Simulation summary

According to MACE-MPA-0 (machine-learned potential), TaSbNbAsO₁₀ (space group Amm2, No. 38) has an average volume per atom of 16.5 Å³/atom. According to DFT (LDA), NbW2 (space group P-3m1) has an average volume per atom of 16.0 Å³/atom. At the DFT-PBE level, Ge2Si (space group C2/m) shows an average volume per atom of 22.7 Å³/atom. At the MACE-MPA-0 (machine-learned potential) level, SrPb2MgNb2O9 (space group P-3m1) shows an average volume per atom of 13.6 Å³/atom. At the CHGNet 0.3.0 (machine-learned potential) level, RuY₃ (space group Pnma, No. 62) shows an average volume per atom of 26.9 Å³/atom. According to DFT-PBEsol, CdMgSc₆C₂ (space group Fm3̄m, No. 225) has an average volume per atom of 18.8 Å³/atom. At the MACE-MPA-0 (machine-learned potential) level, W₅Mo (space group Cmmm, No. 65) shows an average volume per atom of 16.0 Å³/atom. According to DFT-PBEsol, LiNa₃F₄ (space group Pm3̄m, No. 221) has an average volume per atom of 11.6 Å³/atom. According to PET-OMat-S (machine-learned potential), AgMo₄ (space group Fmmm, No. 69) has an average volume per atom of 16.1 Å³/atom. According to DFT-r2SCAN, Ti2GaAl (space group Pmmm) has an average volume per atom of 15.7 Å³/atom. According to DFT-PBE, Hf₂MgN₃I (space group P4/mmm, No. 123) has an average volume per atom of 15.3 Å³/atom. At the DFT-PBEsol level, MoHfGaAlO₈ (space group Cm, No. 8) shows an average volume per atom of 12.2 Å³/atom. At the PET-OMAD-S (machine-learned potential) level, Cd₃Nb₂Sb₄ (space group P4̄3m, No. 215) shows an average volume per atom of 28.3 Å³/atom. At the DFT-PBEsol level, SnMgAs₂ (space group R3m, No. 160) shows an average volume per atom of 27.5 Å³/atom. According to DFT-PBEsol, Ni₅Pd₂ (space group C2/m, No. 12) has an average volume per atom of 11.7 Å³/atom. At the MACE-MPA-0+D3(BJ) (machine-learned potential) level, GaBNAs (space group P-6m2) shows an average volume per atom of 15.1 Å³/atom.